When N-Nb2O5 is calculated with r2SCAN, the net magnetization is 0.0 Bohr magnetons per atom.

We ran r2SCAN on MgMn2Fe4Sn6 in Cmmm and found that its net magnetization is 0.0 Bohr magnetons per atom.

When LaAg5 in P6/mmm is calculated with r2SCAN, the net magnetization is 0.0 Bohr magnetons per atom.

We ran r2SCAN on LaAg3AlTa3O12 in R-3c and found that its net magnetization is 0.0 Bohr magnetons per atom.